Simulation summary

Crystal; System; Theory; Remark; Initial Bader charge of the C recoil atom [e]; pre-recoil average Bader net charge of the silicon atoms bonded to it [e]
4H-SiC(0001), with one OH on each top Si atom; recoil ejection of C from the surface, C recoil perpendicular to and away from the surface, site 2.67 Å below the outermost atom, 4 C–Si surface bonds, cell area 0.98 nm², 0 K; r²SCAN; Bader's method divides the host's own bonds unreliably; -2.74; 2.82